amorphous In-Zn oxide (In:Zn = 2:1), O atom (of a hydroxyl; neighbours Zn at 2.12 Å (which has 4 O), In at 2.13 Å (5 O), In at 2.25 Å (6 O); H at 1.023 Å; 1.02 Å from the defect) at interstitial H (charge +1; as a hydroxyl; nearest metals In at 2.6 Å, In at 2.7 Å, In at 2.7 Å, Zn at 2.8 Å and In at 2.9 Å) | r²SCAN (remark: not checked against measurements; a learned potential made the glass; includes a lasting rearrangement of the glass; without the cell's charged background, about 0.2 eV higher per unit of positive charge; with the core hole its sign may differ) | initial-state O 1s core-level shift (CLS) from the mean O binding energy in the defect-free film: 0.84 eV | initial-state ΔBE(O 1s) vs. the same atom without the defect: 0.49 eV
amorphous In-Ga oxide (In:Ga = 1:5), O atom (bonded to 1 In and 2 Ga; 2.77 Å from the defect) at an O vacancy (charge +2; the missing O was bonded to 1 In and 2 Ga; nearest metals Ga at 2.5 Å, In at 2.7 Å, In at 3.4 Å, Ga at 3.6 Å and Ga at 3.7 Å) | r²SCAN (remark: not checked against measurements; a learned potential made the glass; includes a lasting rearrangement of the glass; without the cell's charged background, about 0.2 eV higher per unit of positive charge; with the core hole its sign may differ) | initial-state O 1s core-level shift (CLS) from the mean O binding energy in the defect-free film: -0.46 eV | initial-state ΔBE(O 1s) vs. the same atom without the defect: -0.27 eV
amorphous indium-gallium oxide (1:1 In:Ga), O atom (bonded to 2 In; 3.64 Å from the defect) at an O vacancy with one H 2.5 Å away (charge -1; as H on metal; the missing O was bonded to 3 In; the metals nearest to the vacant site are In at 1.6 Å, In at 1.9 Å, In at 2.2 Å, Ga at 3.2 Å and In at 3.5 Å) | r²SCAN (remark: not checked against measurements; a learned potential made the glass; metals trap two of the electrons, and in HSE06 such forms are almost never as stable as charge +1; without the cell's charged background, about 0.2 eV higher per unit of positive charge; with the core hole its sign may differ) | initial-state O 1s core-level shift (CLS) from the mean O binding energy in the defect-free film: -1.01 eV | initial-state ΔBE(O 1s) vs. the same atom without the defect: 0.09 eV
amorphous 3:1:1 indium-gallium-zinc oxide, O atom (bonded to 1 In, 1 Ga and 1 Zn; 3.87 Å from the defect) at interstitial H (charge -1; as H on metal; nearest metals In at 1.8 Å, In at 1.9 Å, In at 3.1 Å, In at 3.3 Å and Ga at 3.4 Å) | r²SCAN (remark: not checked against measurements; a learned potential made the glass; usually not the lowest form at this charge; without the cell's charged background, about 0.2 eV higher per unit of positive charge; with the core hole its sign may differ) | initial-state O 1s core-level shift (CLS) from the mean O binding energy in the defect-free film: -0.41 eV | initial-state ΔBE(O 1s) vs. the same atom without the defect: -0.17 eV
amorphous In-Ga-Zn oxide (In:Ga:Zn = 2:1:3), O atom (bonded to 2 Ga and 1 Zn; 3.83 Å from the defect) at interstitial H (charge -1; as a hydroxyl; nearest metals Zn at 2.5 Å, Zn at 2.6 Å, Zn at 2.6 Å, Ga at 2.7 Å and In at 2.7 Å) | r²SCAN (remark: not checked against measurements; a learned potential made the glass; it may ionize in a larger cell; metals trap two of the electrons, and in HSE06 such forms are almost never as stable as charge +1; without the cell's charged background, about 0.2 eV higher per unit of positive charge; with the core hole its sign may differ) | initial-state O 1s core-level shift (CLS) from the mean O binding energy in the defect-free film: 0.39 eV | initial-state ΔBE(O 1s) vs. the same atom without the defect: 0.06 eV
amorphous In-Zn oxide (In:Zn = 1:1), O atom (bonded to 1 In and 3 Zn; 2.55 Å from the defect) at interstitial H (charge -1; as a hydroxyl; nearest metals In at 2.2 Å, Zn at 2.3 Å, Zn at 2.3 Å, Zn at 2.5 Å and Zn at 2.8 Å) | r²SCAN (remark: not checked against measurements; a learned potential made the glass; it may ionize in a larger cell; metals trap two of the electrons, and in HSE06 such forms are almost never as stable as charge +1; without the cell's charged background, about 0.2 eV higher per unit of positive charge; with the core hole its sign may differ) | initial-state O 1s core-level shift (CLS) from the mean O binding energy in the defect-free film: 0.44 eV | initial-state ΔBE(O 1s) vs. the same atom without the defect: 0.10 eV
amorphous 1:4:1 indium-gallium-zinc oxide, O atom (bonded to 1 In and 2 Ga; 3.68 Å from the defect) at interstitial H (charge -1; as H on metal; nearest metals Ga at 1.6 Å, Zn at 1.8 Å, Ga at 2.8 Å, Ga at 2.9 Å and Ga at 3.0 Å) | r²SCAN (remark: not checked against measurements; a learned potential made the glass; usually not the lowest form at this charge; without the cell's charged background, about 0.2 eV higher per unit of positive charge; with the core hole its sign may differ) | initial-state O 1s core-level shift (CLS) from the mean O binding energy in the defect-free film: -0.42 eV | initial-state ΔBE(O 1s) vs. the same atom without the defect: -0.06 eV
amorphous indium-gallium oxide (2:1 In:Ga), O atom (bonded to 4 In; 3.97 Å from the defect) at an O vacancy holding two H (charge 0; as two H on metals; the missing O was bonded to 4 In; nearest metals In at 2.2 Å, In at 2.2 Å, In at 2.3 Å, In at 2.4 Å and Ga at 3.7 Å) | r²SCAN (remark: not checked against measurements; a learned potential made the glass; with the core hole its sign may differ) | initial-state O 1s core-level shift (CLS) from the mean O binding energy in the defect-free film: -0.43 eV | initial-state ΔBE(O 1s) vs. the same atom without the defect: -0.02 eV
non-crystalline InGaZnO4, O atom (bonded to 2 In, 1 Ga and 1 Zn; 2.94 Å from the defect) at an O vacancy with one H 2.3 Å away (charge -1; as H on metal; the missing O was bonded to 3 In and 1 Ga; the metals nearest to the vacant site are In at 1.9 Å, In at 1.9 Å, Ga at 2.1 Å, In at 2.6 Å and Ga at 3.6 Å) | r²SCAN (remark: not checked against measurements; a learned potential made the glass; it may ionize in a larger cell; metals trap two of the electrons, and in HSE06 such forms are almost never as stable as charge +1; without the cell's charged background, about 0.2 eV higher per unit of positive charge; with the core hole its sign may differ) | initial-state O 1s core-level shift (CLS) from the mean O binding energy in the defect-free film: -0.42 eV | initial-state ΔBE(O 1s) vs. the same atom without the defect: 0.07 eV
amorphous Ga-Zn oxide (Ga:Zn = 2:1), O atom (bonded to 2 Ga and 1 Zn; 3.91 Å from the defect) at interstitial H (charge -1; as a hydroxyl; nearest metals Ga at 2.4 Å, Zn at 2.5 Å, Zn at 2.6 Å, Zn at 2.6 Å and Ga at 2.7 Å) | r²SCAN (remark: not checked against measurements; a learned potential made the glass; metals trap two of the electrons; includes a lasting rearrangement of the glass; without the cell's charged background, about 0.2 eV higher per unit of positive charge; with the core hole its sign may differ) | initial-state O 1s core-level shift (CLS) from the mean O binding energy in the defect-free film: 0.43 eV | initial-state ΔBE(O 1s) vs. the same atom without the defect: 0.22 eV
amorphous 1:3:6 indium-gallium-zinc oxide, O atom (bonded to 1 In, 1 Ga and 1 Zn; 3.04 Å from the defect) at an O vacancy (charge 0; the missing O was bonded to 1 In, 1 Ga and 2 Zn; nearest metals In at 1.6 Å, Ga at 1.9 Å, Zn at 2.1 Å, Zn at 2.1 Å and Zn at 3.5 Å) | r²SCAN (remark: not checked against measurements; a learned potential made the glass; with the core hole its sign may differ) | initial-state O 1s core-level shift (CLS) from the mean O binding energy in the defect-free film: 0.07 eV | initial-state ΔBE(O 1s) vs. the same atom without the defect: 0.15 eV
amorphous 1:2:1 indium-gallium-zinc oxide, O atom (bonded to 1 In, 1 Ga and 2 Zn; to 1 In, 1 Ga and 1 Zn without the defect; 3.98 Å from the defect) at interstitial H (charge +1; as a hydroxyl; nearest metals Ga at 2.5 Å, Ga at 2.5 Å, Zn at 2.9 Å, In at 3.0 Å and In at 3.9 Å) | r²SCAN (remark: not checked against measurements; a learned potential made the glass; without the cell's charged background, about 0.2 eV higher per unit of positive charge; with the core hole its sign may differ) | initial-state O 1s core-level shift (CLS) from the mean O binding energy in the defect-free film: 0.49 eV | initial-state ΔBE(O 1s) vs. the same atom without the defect: 0.60 eV
amorphous 4:1:1 indium-gallium-zinc oxide, O atom (bonded to 3 In and 1 Zn; 3.05 Å from the defect) at an O vacancy (charge +2; the missing O was bonded to 2 In and 1 Ga; nearest metals Ga at 2.2 Å, In at 2.3 Å, In at 2.4 Å, Zn at 3.0 Å and In at 3.0 Å) | r²SCAN (remark: not checked against measurements; a learned potential made the glass; includes a lasting rearrangement of the glass; without the cell's charged background, about 0.2 eV higher per unit of positive charge; with the core hole its sign may differ) | initial-state O 1s core-level shift (CLS) from the mean O binding energy in the defect-free film: 0.57 eV | initial-state ΔBE(O 1s) vs. the same atom without the defect: 0.24 eV
amorphous 5:1:3 indium-gallium-zinc oxide, O atom (bonded to 2 In and 2 Zn; 2.40 Å from the defect) at interstitial H (charge -1; as H on metal; nearest metals Zn at 1.7 Å, In at 1.9 Å, Zn at 2.6 Å, In at 3.2 Å and In at 3.3 Å) | r²SCAN (remark: not checked against measurements; a learned potential made the glass; usually not the lowest form at this charge; includes a lasting rearrangement of the glass; without the cell's charged background, about 0.2 eV higher per unit of positive charge; with the core hole its sign may differ) | initial-state O 1s core-level shift (CLS) from the mean O binding energy in the defect-free film: 0.03 eV | initial-state ΔBE(O 1s) vs. the same atom without the defect: -0.39 eV
amorphous indium-zinc oxide (5:1 In:Zn), O atom (bonded to 3 In; 2.71 Å from the defect) at interstitial H (charge +1; as a hydroxyl; nearest metals In at 2.6 Å, In at 2.7 Å, In at 2.7 Å, In at 2.8 Å and In at 2.8 Å) | r²SCAN (remark: not checked against measurements; a learned potential made the glass; without the cell's charged background, about 0.2 eV higher per unit of positive charge; with the core hole its sign may differ) | initial-state O 1s core-level shift (CLS) from the mean O binding energy in the defect-free film: -0.39 eV | initial-state ΔBE(O 1s) vs. the same atom without the defect: -0.01 eV
amorphous 3:2:1 indium-gallium-zinc oxide, O atom (bonded to 4 In; 3.24 Å from the defect) at an O vacancy holding one H (charge -1; as H on metal; the missing O was bonded to 3 In; nearest metals In at 1.9 Å, In at 2.0 Å, In at 2.4 Å, In at 3.0 Å and Ga at 3.5 Å) | r²SCAN (remark: not checked against measurements; a learned potential made the glass; metals trap two of the electrons, and in HSE06 such forms are almost never as stable as charge +1; without the cell's charged background, about 0.2 eV higher per unit of positive charge; with the core hole its sign may differ) | initial-state O 1s core-level shift (CLS) from the mean O binding energy in the defect-free film: -0.08 eV | initial-state ΔBE(O 1s) vs. the same atom without the defect: 0.13 eV
amorphous indium-zinc oxide (1:5 In:Zn), O atom (bonded to 1 In and 2 Zn; 1.55 Å from the defect) at interstitial H (charge -1; as a hydroxyl; nearest metals Zn at 2.4 Å, Zn at 2.6 Å, Zn at 2.7 Å, Zn at 2.9 Å and Zn at 3.0 Å) | r²SCAN (remark: not checked against measurements; a learned potential made the glass; it may ionize in a larger cell; metals trap two of the electrons, and in HSE06 such forms are almost never as stable as charge +1; without the cell's charged background, about 0.2 eV higher per unit of positive charge; with the core hole its sign may differ) | initial-state O 1s core-level shift (CLS) from the mean O binding energy in the defect-free film: -0.85 eV | initial-state ΔBE(O 1s) vs. the same atom without the defect: -0.40 eV
amorphous gallium-zinc oxide (1:1 Ga:Zn), O atom (bonded to 1 Ga and 3 Zn; 3.76 Å from the defect) at interstitial H (charge +1; as a hydroxyl; nearest metals Zn at 2.3 Å, Ga at 2.3 Å, Zn at 2.4 Å, Ga at 2.6 Å and Ga at 2.6 Å) | r²SCAN (remark: not checked against measurements; a learned potential made the glass; without the cell's charged background, about 0.2 eV higher per unit of positive charge; with the core hole its sign may differ) | initial-state O 1s core-level shift (CLS) from the mean O binding energy in the defect-free film: 0.65 eV | initial-state ΔBE(O 1s) vs. the same atom without the defect: 0.42 eV
amorphous 2:3:1 indium-gallium-zinc oxide, O atom (bonded to 1 In, 1 Ga and 1 Zn; 3.51 Å from the defect) at interstitial H (charge -1; as H on metal; nearest metals Ga at 1.7 Å, Zn at 1.8 Å, Ga at 2.7 Å, Ga at 3.1 Å and In at 3.2 Å) | r²SCAN (remark: not checked against measurements; a learned potential made the glass; usually not the lowest form at this charge; without the cell's charged background, about 0.2 eV higher per unit of positive charge; with the core hole its sign may differ) | initial-state O 1s core-level shift (CLS) from the mean O binding energy in the defect-free film: -0.21 eV | initial-state ΔBE(O 1s) vs. the same atom without the defect: -0.05 eV
amorphous 2:1:1 indium-gallium-zinc oxide, O atom (bonded to 2 In and 1 Zn; to 3 In and 1 Zn without the defect; 2.56 Å from the defect) at interstitial H (charge +1; as a hydroxyl; nearest metals Zn at 2.6 Å, In at 2.7 Å, In at 3.0 Å, In at 3.0 Å and In at 3.0 Å) | r²SCAN (remark: not checked against measurements; a learned potential made the glass; includes a lasting rearrangement of the glass; without the cell's charged background, about 0.2 eV higher per unit of positive charge; with the core hole its sign may differ) | initial-state O 1s core-level shift (CLS) from the mean O binding energy in the defect-free film: -0.07 eV | initial-state ΔBE(O 1s) vs. the same atom without the defect: -0.35 eV
amorphous In-Ga-Zn oxide (In:Ga:Zn = 2:1:2), O atom (neighbours Ga at 1.87 Å (which has 4 O), Zn at 2.01 Å (5 O), In at 2.16 Å (5 O); 2.61 Å from the defect) at interstitial H (charge -1; as H on metal; nearest metals Zn at 1.6 Å, Ga at 1.8 Å, In at 2.8 Å, In at 3.1 Å and In at 3.3 Å) | r²SCAN (remark: not checked against measurements; a learned potential made the glass; usually not the lowest form at this charge; without the cell's charged background, about 0.2 eV higher per unit of positive charge; with the core hole its sign may differ) | initial-state O 1s core-level shift (CLS) from the mean O binding energy in the defect-free film: -0.75 eV | initial-state ΔBE(O 1s) vs. the same atom without the defect: -0.88 eV
amorphous Ga-Zn oxide (Ga:Zn = 5:1), O atom (bonded to 3 Ga; 2.75 Å from the defect) at an O vacancy holding one H (charge +1; as H on metal; the missing O was bonded to 3 Ga; nearest metals Ga at 1.6 Å, Ga at 1.9 Å, Ga at 3.0 Å, Ga at 3.2 Å and Ga at 3.6 Å) | r²SCAN (remark: not checked against measurements; a learned potential made the glass; includes a lasting rearrangement of the glass; without the cell's charged background, about 0.2 eV higher per unit of positive charge; with the core hole its sign may differ) | initial-state O 1s core-level shift (CLS) from the mean O binding energy in the defect-free film: 0.30 eV | initial-state ΔBE(O 1s) vs. the same atom without the defect: 0.51 eV
amorphous 1:3:2 indium-gallium-zinc oxide, O atom (bonded to 1 In and 2 Ga; 2.83 Å from the defect) at an O vacancy (charge +2; the missing O was bonded to 3 Ga and 1 Zn; nearest metals Ga at 2.1 Å, Ga at 2.3 Å, Ga at 2.3 Å, Zn at 2.4 Å and Ga at 3.0 Å) | r²SCAN (remark: not checked against measurements; a learned potential made the glass; without the cell's charged background, about 0.2 eV higher per unit of positive charge; with the core hole its sign may differ) | initial-state O 1s core-level shift (CLS) from the mean O binding energy in the defect-free film: 0.58 eV | initial-state ΔBE(O 1s) vs. the same atom without the defect: 0.33 eV
amorphous In-Ga oxide (In:Ga = 3:1), O atom (bonded to 2 In and 1 Ga; 2.73 Å from the defect) at an O vacancy (charge +2; the missing O was bonded to 3 In; nearest metals In at 2.5 Å, In at 2.6 Å, In at 2.9 Å, Ga at 3.1 Å and In at 3.2 Å) | r²SCAN (remark: not checked against measurements; a learned potential made the glass; includes a lasting rearrangement of the glass; without the cell's charged background, about 0.2 eV higher per unit of positive charge; with the core hole its sign may differ) | initial-state O 1s core-level shift (CLS) from the mean O binding energy in the defect-free film: -0.04 eV | initial-state ΔBE(O 1s) vs. the same atom without the defect: 0.26 eV
a-Al2O3-coated a-InGaZn4O7, model's only O atom bonded to two Zn and one Al in the amorphous Al2O3 in a stack | PBEsol on HSE06 geometries (remark: atoms' shifts narrowly missed their lab check; one small model of the interface) | O 1s binding energy shift in the initial-state approximation, relative to the average binding energy in the interior of the amorphous Al2O3: -0.43 eV
amorphous In-Ga-Zn oxide (In:Ga:Zn = 4:2:3), O atom (bonded to 1 In, 1 Ga and 1 Zn; 3.17 Å from the defect) at an O vacancy (charge +2; the missing O was bonded to 1 In, 1 Ga and 1 Zn; nearest metals In at 2.3 Å, Zn at 2.7 Å, Zn at 2.7 Å, Ga at 3.2 Å and Ga at 3.4 Å) | r²SCAN (remark: not checked against measurements; a learned potential made the glass; includes a lasting rearrangement of the glass; without the cell's charged background, about 0.2 eV higher per unit of positive charge; with the core hole its sign may differ) | initial-state O 1s core-level shift (CLS) from the mean O binding energy in the defect-free film: -0.38 eV | initial-state ΔBE(O 1s) vs. the same atom without the defect: -0.26 eV
amorphous gallium-zinc oxide (1:5 Ga:Zn), O atom (bonded to 1 Ga and 2 Zn; 3.36 Å from the defect) at interstitial H (charge -1; as H on metal; nearest metals Zn at 1.7 Å, Zn at 1.8 Å, Zn at 2.9 Å, Zn at 3.0 Å and Ga at 3.1 Å) | r²SCAN (remark: not checked against measurements; a learned potential made the glass; usually not the lowest form at this charge; without the cell's charged background, about 0.2 eV higher per unit of positive charge; with the core hole its sign may differ) | initial-state O 1s core-level shift (CLS) from the mean O binding energy in the defect-free film: -0.05 eV | initial-state ΔBE(O 1s) vs. the same atom without the defect: -0.12 eV
amorphous In-Zn oxide (In:Zn = 1:3), O vacancy (charge +2) | r²SCAN (remark: not checked against measurements; a learned potential made the glass; without the cell's charged background, about 0.2 eV higher per unit of positive charge; with the core hole its sign may differ; some sites include a lasting rearrangement of the glass) | initial-state O 1s BE shift (avg. over O within 4 Å of the defect vs. same atoms without it, avg. of 34 sites): 0.17 eV | initial-state O 1s ⟨E_B(with defect) − E_B(without defect)⟩ over the same O atoms within 4 Å of the defect (minimum of 34 sites): -0.05 eV | initial-state O 1s binding energy shift (averaged over O atoms within 4 Å of the defect, relative to the same atoms in the defect-free structure, maximum of 34 sites): 0.33 eV
amorphous 10:1:1 indium-gallium-zinc oxide, O atom (neighbours Ga at 1.84 Å (which has 4 O), Zn at 1.91 Å (4 O), In at 2.13 Å (5 O), In at 2.51 Å (6 O); 2.54 Å from the defect) at an O vacancy with one H 2.5 Å away (charge -1; as H on metal; the missing O was bonded to 2 In and 1 Ga; the metals nearest to the vacant site are In at 1.4 Å, Ga at 1.6 Å, In at 2.2 Å, In at 3.2 Å and In at 3.5 Å) | r²SCAN (remark: not checked against measurements; a learned potential made the glass; metals trap two of the electrons, and in HSE06 such forms are almost never as stable as charge +1; without the cell's charged background, about 0.2 eV higher per unit of positive charge; with the core hole its sign may differ) | initial-state O 1s core-level shift (CLS) from the mean O binding energy in the defect-free film: -0.04 eV | initial-state ΔBE(O 1s) vs. the same atom without the defect: -0.59 eV
amorphous indium-zinc oxide (1:2 In:Zn), O atom (bonded to 1 In and 3 Zn; 3.52 Å from the defect) at interstitial H (charge +1; as a hydroxyl; nearest metals Zn at 2.4 Å, Zn at 2.4 Å, Zn at 2.5 Å, Zn at 2.6 Å and In at 2.6 Å) | r²SCAN (remark: not checked against measurements; a learned potential made the glass; without the cell's charged background, about 0.2 eV higher per unit of positive charge; with the core hole its sign may differ) | initial-state O 1s core-level shift (CLS) from the mean O binding energy in the defect-free film: 0.29 eV | initial-state ΔBE(O 1s) vs. the same atom without the defect: 0.09 eV